{"formula": "β-trisilicon tetranitride", "sg": "P6_3/m, No. 176", "case": "Au_Si, charge 0, spin 1/2, about C1 symmetry, nucleus: N with 3 Si at 1.78 to 1.81 Å, 3.15 Å from the atom with the most spin", "xc": "HSE06", "remark": "the ground state is unsure", "isotropic part of the nitrogen-14 hyperfine tensor [MHz]": 3.87, "b(¹⁴N) in A∥ = a + 2b [MHz]": 1.30, "¹⁴N nuclear quadrupole coupling constant [MHz]": -1.17, "quadrupole asymmetry parameter": 0.66, "∫(ρ↑ − ρ↓) dV over the atom's Voronoi cell [electrons]": 0.022, "net s-electron spin within the atom's projector augmented-wave sphere [electrons]": 0.002}
{"formula": "hexagonal gallium mononitride", "case": "Fe_Ga, charge 0, spin 5/2, about C3v symmetry, nucleus: N with 3 Ga at 1.94 to 1.95 Å and 1 Fe at 1.96 Å, 1.96 Å from the atom with the most spin, mean of 3 alike", "xc": "PBEsol on HSE06 geometries", "isotropic part of the nitrogen-14 hyperfine tensor [MHz]": 4.09, "b(¹⁴N) in A∥ = a + 2b [MHz]": 0.99, "¹⁴N nuclear quadrupole coupling constant [MHz]": -0.74, "∫(ρ↑ − ρ↓) dV over the atom's Voronoi cell [electrons]": 0.200}